First-principles data

At the r²SCAN level, CdInBr3 (cadmium indium bromide) [Pnma, orthorhombic] shows a calculated E_gap of 2.5 eV. According to GGA-PBEsol, Ca2LaAgS4 (calcium lanthanum silver sulfide) [P2/m, monoclinic] has a calculated E_gap of 1.0 eV. According to HSE, CsBiH [C2/m] has a calculated E_gap of 0.5 eV. In experiments on unstrained Pd2Si (P-62m), the band gap is 0 eV (a metal, no gap). According to SCAN, Pd2Si (palladium silicide) [P63/mmc, hexagonal] (constrained to the Co2Si lattice) has a calculated E_gap of 0.0 eV. At the HSE level, La2YBiTe2 [Imm2] (+2.4% uniaxial strain along [001], other dimensions held) shows a calculated E_gap of 0.0 eV. At the rev-vdW-DF2 level, TiMoSn2S8 [P2/m] shows a calculated E_gap of 0.0 eV. According to LDA, Ge2CdBi2 [I4/mmm] has a calculated E_gap of 0.0 eV. According to r²SCAN+rVV10, CaPbSn2O6 (calcium lead tin oxide) [Pmm2, orthorhombic] has a calculated E_gap of 2.2 eV. According to HSE, ordered Mg0.6Hg0.4Se [I-4m2, tetragonal] (+0.75% (001) biaxial strain) has a calculated E_gap of 1.4 eV. According to BEEF-vdW, Li3CuF6 (lithium copper fluoride) [R3, rhombohedral] has a calculated E_gap of 1.3 eV. According to GGA-PBEsol, intermetallic Hf4Ru3Co [Pmmm, orthorhombic] has a calculated E_gap of 0.0 eV. According to HSE, cubic CaZrO3 [Pm-3m, cubic] has a calculated E_gap of 4.9 eV. According to HSE12, TiNi4S4 (titanium nickel sulfide) [I-42m, tetragonal] has a calculated E_gap of 0.0 eV. At the r²SCAN level, Y2ZrIr3 [P4/mmm] (-2% biaxial strain in the (001) plane) shows a calculated E_gap of 0.0 eV. At the M08-SO level, AgTaO3 (silver tantalum oxide) [C2/m, monoclinic] shows a calculated E_gap of 6.1 eV. At the evGW0@PBEsol level, BaSrAu2O8 [P1] shows a calculated E_gap of 2.2 eV. According to HISS, C8H10Sb2 [P21/c, monoclinic] has a calculated E_gap of 0.4 eV. At the PBEsol+SOC level, intermetallic HfFe4Al [F-43m, cubic] (↑↑↓↓ spin order) shows a calculated E_gap of 0.0 eV. At the rMS-RPBEl level, ordered In0.2Ga0.2Al0.6Sb [R3m, rhombohedral] (-1.5% (0001) biaxial strain) shows a calculated E_gap of 0.4 eV. At the HSE level, SnSi2 (tin silicide) [Pm, monoclinic] shows a calculated E_gap of 0.8 eV. At the GW (G0W0@r²SCAN) level, NbVO5 [P4/nmm] (+2% uniaxial strain along [001], other dimensions held) shows a calculated E_gap of 3.3 eV. At the r²SCAN level, LaCr2Ga2 [I4/mmm] shows a calculated E_gap of 0.0 eV. At the GGA-PBEsol level, PbSnSe2 (lead tin selenide) [P21/m, monoclinic] (constrained to the PbSnS2 lattice) shows a calculated E_gap of 0.0 eV. At the r²SCAN+SOC level, Sr4Au3Sb (strontium gold antimonide) [I4/mmm, tetragonal] (-2% (001) biaxial strain) shows a calculated E_gap of 0.0 eV. According to HSE12, Sc2RePt3Si4 [P-4m2] has a calculated E_gap of 0.0 eV. At the vdW-DF3-opt2 level, Zr2WReS8 (zirconium tungsten rhenium sulfide) [Pmm2, orthorhombic] shows a calculated E_gap of 0.0 eV. At the BLYP level, ordered Nb2In0.5Ga0.5C [P-6m2, hexagonal] shows a calculated E_gap of 0.0 eV. According to PBEsol+DMFT, intermetallic LaMn2Sn2 [I4/mmm, tetragonal] (remark: not the ground state) has a calculated E_gap of 0.0 eV. According to WC, intermetallic VPd6In [P4/mmm, tetragonal] (under 10 GPa pressure) has a calculated E_gap of 0.0 eV. At the LDA level, ordered Sn0.25Ge0.5Si0.25O2 [Cmmm, orthorhombic] (-1.6% strain applied along the [010] axis) shows a calculated E_gap of 1.9 eV. According to HSE03, C10H6N4O4 [Fmmm, orthorhombic] (under 1 GPa pressure) has a calculated E_gap of 2.6 eV. In the lab, Cu2HgGeS4 (high-temperature orthorhombic, Pmn21) shows a band gap of 1.6 eV. At the r²SCAN level, stannite Cu2HgGeS4 [I-42m] shows a calculated E_gap of 0.3 eV.